DFT-r2SCAN run on low-density amorphous structure of InGaZnO4 at 5.24 grams per cubic centimetre, O atom (bonded to 3 Ga; 3.04 Å from the defect) at an O vacancy holding one H (charge -1; as H on metal; the missing O was bonded to 2 In and 1 Ga; nearest metals In at 1.6 Å, In at 2.0 Å, In at 2.9 Å, In at 3.5 Å and Ga at 3.5 Å) (remark: such values missed their lab check; a learned potential made the glass; metals trap two of the electrons, and in HSE06 such forms are almost never as stable as charge +1) finished: C_Q (e²qQ/h) of ¹⁷O = 5.69 MHz, asymmetry η_Q of the quadrupole coupling tensor = 0.30